Calculated properties

r2SCAN gives CuInSSe (I212121) a lowest optical phonon frequency at Γ (imaginary shown as negative) of 61.90 cm⁻¹, a direction-averaged lattice contribution to the thermal conductivity at 300 K of 6.065 W/(m·K) and an isotropic average of the lattice thermal conductivity tensor at 300 K in the absence of isotopic disorder of 6.097 W/(m·K).

r2SCAN predicts that molybdenum diarsenide (C2/m) (strained +4.5% in shear between [001] and [010]) has a calculated band gap of 0.00 eV. As measured, unstrained MoAs2 (C2/m) has a band gap of 0 eV (a metal, no gap).